{"compound": "BaPb2O2Te", "space_group": "P21/m", "method": "r²SCAN+rVV10", "mh* (∥ b) [m_0]": 0.42, "hole effective mass mh* at 3° from [100] [m_0]": 1.3, "hole effective mass at 3° from the c* axis [m_0]": 5.7}